First-principles data

compound, system, functional, remark, "vertical defect level above the valence band edge of amorphous In₃GaZn₂O₈, charge state 0 to +1 [eV]", relaxation energy after the vertical transition from charge 0 to +1 [eV], ΔQ (+1/0) [amu^½ Å]
an O vacancy near the interface of amorphous Al2O3 on amorphous In3GaZn2O8, "4.2 Å into the amorphous Al2O3 from interface 2, at a site bonded to 3 Al", HSE06, one site in one model; one charge is only metastable; this method missed its lab check; includes rebonding, 1.10, 2.16, 9.6